DFT results

formula, symmetry, method, bulk modulus B0 [GPa]
monoclinic Bi2SrBaS5, Cm, DFT-PBEsol, 53
tetragonal W3Nb, P4/mmm, SOGGA, 291
orthorhombic In4PNSb2, Amm2, hybrid DFT (HSE06), 59
rhombohedral ordered Li2S0.5Se0.5, R-3m, PET-OMAD-S+D3(BJ) (machine-learned potential), 41